First-principles data

1. rocksalt zirconium(III) nitride in Fm-3m, no. 225, strained +1.5% in shear between [001] and [110]: r²SCAN theoretical band-gap energy 0.00 eV; vs lab value: unstrained ZrN (NaCl type, Fm-3m): band gap 0 eV (a metal, no gap)
2. C8H7BrO2 in P-1, +2% biaxial strain in the (001) plane: rVV10 theoretical band-gap energy 2.32 eV
3. In4CaBi2 in C2/m: HSE06 theoretical band-gap energy 0.00 eV
4. CClAs in I4mm, no. 107, at a pressure of 1.5 GPa: MS2 theoretical band-gap energy 2.69 eV
5. NaLiGeTeO6 in R3, no. 146: DD-PBE0 theoretical band-gap energy 6.61 eV
6. C8H6Se2 in P21/c, on the lattice of C8H6S2: TPSSh theoretical band-gap energy 2.90 eV
7. monostrontium ruthenate in I4/mcm, no. 140, at a pressure of 3 GPa: HSE06 theoretical band-gap energy 0.00 eV; vs lab value: SrRuO3 (Pnma) at ambient pressure: band gap 0 eV (a metal, no gap)
8. pyrite-type ruthenia: LAK theoretical band-gap energy 0.00 eV; vs lab value: RuO2 (rutile, P42/mnm): band gap 0 eV (metallic, no gap)
9. strontium gold phosphide (Sr2AuP) in R3m, no. 160: PBEsol theoretical band-gap energy 0.34 eV
10. TiNb2Al in P42/mmc: HISS theoretical band-gap energy 0.00 eV
11. Ta5Mn4Ir in P4/mmm: PBEsol theoretical band-gap energy 0.00 eV
12. UPt2In intermetallic in Fm-3m, no. 225: LDA (remark: not the ground state) theoretical band-gap energy 0.00 eV
13. CH5NS2 in Pc, no. 7, at a pressure of 4 GPa: r2SCAN+D3(BJ) theoretical band-gap energy 1.47 eV
14. InSnO3 in P-31m, -2.4% biaxial strain in the (0001) plane, other dimensions held: PBEsol+D3 theoretical band-gap energy 1.14 eV
15. Li2Ta2SeTe3 in P3m1, no. 156, at a pressure of 2 GPa: r2SCAN0 theoretical band-gap energy 1.69 eV
16. Mn7Ru intermetallic in I4/mmm, no. 139: PBEsol (remark: not the ground state; doubtful) theoretical band-gap energy 0.00 eV